Compound & Symmetry & Theory & Result \\
\hline
tetragonal ordered Ta0.5Nb0.5Al3 & P4/mmm, no. 123 & r2SCAN & N_5d(EF) of Ta in states/(eV·Ta atom) 0.45; N_4d(EF) of Nb in states/(eV·Nb atom) 0.50; N_3p(EF) of Al in states/(eV·Al atom) 0.024 \\
hexagonal TiTa4S8 & P6_3/mmc, no. 194 & r2SCAN & N_3d(EF) of Ti in states/(eV·Ti atom) 1.47; N_5d(EF) of Ta in states/(eV·Ta atom) 0.48; N_3p(EF) of S in states/(eV·S atom) 0.078 \\
tetragonal Y2FeIr4P3 & P-4m2, no. 115 & r2SCAN & N_4d(EF) of Y in states/(eV·Y atom) 0.25; N_3d(EF) of Fe in states/(eV·Fe atom) 0.24; N_5d(EF) of Ir in states/(eV·Ir atom) 0.19; N_3p(EF) of P in states/(eV·P atom) 0.11 \\
tetragonal SrLa2Au & P4mm, no. 99 & r2SCAN & N_4d(EF) of Sr in states/(eV·Sr atom) 0.65; N_5d(EF) of La in states/(eV·La atom) 0.96; N_4f(EF) of La in states/(eV·La atom) 0.089; N_5d(EF) of Au in states/(eV·Au atom) 0.062 \\
orthorhombic TiMo & Amm2, no. 38 & r2SCAN & N_3d(EF) of Ti in states/(eV·Ti atom) 1.01; N_4d(EF) of Mo in states/(eV·Mo atom) 0.58 \\
LaNi2Cu10 & Fmmm & r2SCAN & N_5d(EF) of La in states/(eV·La atom) 0.80; N_4f(EF) of La in states/(eV·La atom) 0.090; N_3d(EF) of Ni in states/(eV·Ni atom) 0.92; N_3d(EF) of Cu in states/(eV·Cu atom) 0.13 \\
RbV2Br6 & C2/m & r²SCAN+U+rVV10 & N_3d(EF) of V in states/(eV·V atom) 1.49; N_4p(EF) of Br in states/(eV·Br atom) 0.11 \\
hexagonal Mg3PtAu2Ga3 & P-62m, no. 189 & r2SCAN & N_5d(EF) of Pt in states/(eV·Pt atom) 0.26; N_5d(EF) of Au in states/(eV·Au atom) 0.074; N_4s(EF) of Ga in states/(eV·Ga atom) 0.096; N_4p(EF) of Ga in states/(eV·Ga atom) 0.57 \\
tetragonal Fe3RuRh12 & P4/mmm, no. 123 & r2SCAN & N_3d(EF) of Fe in states/(eV·Fe atom) 0.42; N_4d(EF) of Ru in states/(eV·Ru atom) 1.32; N_4d(EF) of Rh in states/(eV·Rh atom) 0.81 \\
orthorhombic Ba4AlSi3 & Pmm2, no. 25 & r2SCAN & N_5d(EF) of Ba in states/(eV·Ba atom) 0.36; N_3p(EF) of Al in states/(eV·Al atom) 0.53; N_3p(EF) of Si in states/(eV·Si atom) 0.094 \\
orthorhombic Pd2Cu3Ga8 & Cmmm, no. 65 & r2SCAN & N_4d(EF) of Pd in states/(eV·Pd atom) 0.17; N_3d(EF) of Cu in states/(eV·Cu atom) 0.11; N_4s(EF) of Ga in states/(eV·Ga atom) 0.090; N_4p(EF) of Ga in states/(eV·Ga atom) 0.29 \\
orthorhombic Ti4CuAl3 & Pmma, no. 51 & r2SCAN & N_3d(EF) of Ti in states/(eV·Ti atom) 0.75; N_3d(EF) of Cu in states/(eV·Cu atom) 0.13; N_3p(EF) of Al in states/(eV·Al atom) 0.20 \\